[RPBE] cubic Co₂ZnGe(110) slab (No. 225) (remark: on (110), next to Co): barrier to splitting adsorbed H2S in RPBE = 0.19 eV, transition-state energy for splitting H2S in RPBE = -0.08 eV, energy of H2S's fragments side by side in RPBE = -1.03 eV
[RPBE] Pt7InSi2 (I4/mmm), (001) surface (remark: on the Pt side of (001), next to Pt): barrier to splitting adsorbed H2S in RPBE = 0.09 eV, transition-state energy for splitting H2S in RPBE = -0.368 eV, energy of H2S's fragments side by side in RPBE = -1.26 eV
[RPBE] orthorhombic NbNiSi(210) slab (No. 62) (remark: on (210), S next to Nb, H to Nb and Ni): barrier to splitting adsorbed H2S in RPBE = 0.31 eV, transition-state energy for splitting H2S in RPBE = -0.29 eV, energy of H2S's fragments side by side in RPBE = -1.51 eV